Calculations on a neutral Ge vacancy (site 7 of 11) in ordered Sn0.0625Ge0.6875Si0.25 [P1] (32-atom cell, from the pure elements) with DFT (LDA) (remark: doubtful: it includes the strain energy of another functional's geometry) yield a defect formation energy of 2.65 eV.

Calculations on S replacing C in CV2 [P-3m1] (1 in 9) with PBEsol+DMFT yield a largest local d moment surviving at long times in the paramagnet of 0.130 μB and an instantaneous d-shell moment (maximum over sites) of 1.796 μB.

With rVV10, we obtain for Hf4PtS10 [C2/m] (remark: without LO-TO splitting) a highest phonon wavenumber at q = 0 (without LO–TO splitting) of 330 cm⁻¹.

Calculations on a neutral Bi vacancy in BiO6Pb2Sc [P21/c] (40-atom cell) with DFT-PBEsol yield a calculated HOMO-LUMO energy gap ΔEHL of 0.000 eV.

With HSE12s, we obtain for a neutral O interstitial in Cs2CaSe2 [C2/c] (30-atom cell) a calculated largest eigenvalue gap in the neighborhood of the Fermi level of 3.201 eV and a calculated HOMO-LUMO energy gap ΔEHL of 3.201 eV.

With DFT-PBEsol, we obtain for AuPdV(110) surface [I4mm] (7.8 Å film) an E_vac − EF of 4.69 eV.

Calculations on a neutral W vacancy (next to 2 S and 4 Se) in SSe7TaW3 [Cm] (24-atom cell, from the pure elements) with rVV10 yield a defect formation energy of 4.01 eV.

Calculations on AgPd2Sr2(100) surface [P4/mbm] (7.4 Å film) with DFT (r2SCAN) yield an E_vac − EF of 2.47 eV.

Calculations on AsFe2PY [Fmm2] with hybrid DFT (HSE06) yield a volume of 14.3 Å³ per atom.

Calculations on a (100)-oriented film of CoPt2Zr (about 8 Å thick ({110} on the underlying tetragonal axes), with Fe for the outermost Co) with DFT-PBEsol yield an E_vac − EF of 4.48 eV.

Calculations on Cs2Se3SnTeZn [Cm] with RS-DDH yield a calculated band gap Eg of 2.78 eV.

Calculations on a neutral Al vacancy (site 2 of 2) in ordered Sc0.625Al0.375N [P4mm] (32-atom cell) with DFT (LDA) yield a calculated HOMO-LUMO energy gap ΔEHL of 0.000 eV.

With DFT-PBEsol, we obtain for Cs substituting for Ba in BaCu3O4 [Cmmm] (1 in 4) (remark: doubtful: the moment doesn't fit the electron count, so bands are partly filled on this k-mesh) an average DOS within approximately ±0.4 eV of the Fermi level of 0.338 states/eV per atom, a spin polarization near the Fermi level of 8.09 %, a net spin magnetic moment per cell of 1.731 μB and a largest atomic spin magnetic moment of 0.220 μB.

Calculations on Li replacing Ga in CGaV2 [P63/mmc] (1 in 8) with r2SCAN+rVV10 yield an average DOS within approximately ±0.4 eV of the Fermi level of 0.547 states/eV per atom.

Calculations on the (100) surface of Cd3Hg2Te5 [Imm2] (9.2 Å film) with DFT (r2SCAN) yield a CBM depth below vacuum of 3.98 eV.

With DFT (LDA), we obtain for Ag6Al [I4/mmm] (remark: doubtful: it includes the strain energy of another functional's geometry) a formation energy of -0.03 eV atom⁻¹.